Compound & System & Functional & Remark & Solute-induced change in the work of separation per solute atom in the Rice-Wang model, solute on the CoSi₂ side after fracture (negative = embrittling) [eV] \\
\hline
Cu substituting for Co at the coincidence interface of Si-terminated CoSi2(111) with bcc Ta(110) & one solute atom per 1.22 nm², matched at 5:8 surface cells, rotated by 24.7°, Ta strained by 0.5% and -1.5% & GGA-PBEsol & the same calculation in r2SCAN missed its lab check; an idealized interface, with no sites tried inside the Ta; the conductor would break within itself first & -0.54 \\